Compound; Space group; Case; Functional; Remark; Result
GaP; Fm-3m; on the lattice of InP; SevenNet-l3i5 (machine-learned potential); -; "stiffness matrix element C11 6.17 GPa; stiffness matrix element C12 16.86 GPa; stiffness matrix element C44 24.84 GPa"
Pb2TiSnO6; I4mm; -0.5% biaxial strain in the (001) plane; DFT-PBEsol; -; "energy relative to the unstrained structure 0.529 meV/atom; mean in-plane stress σ∥ (positive = tensile) -1.212 GPa"
CdZnTiSe4; I-4; -; GLLB-SC; doubtful; average electron effective mass 0.78 m_e
ordered Sc0.5In0.5N; P3m1; (0001) in-plane biaxial strain of -2%; DFT-PBEsol; -; "energy relative to the unstrained structure 8.370 meV/atom; mean in-plane stress σ∥ (positive = tensile) -4.558 GPa"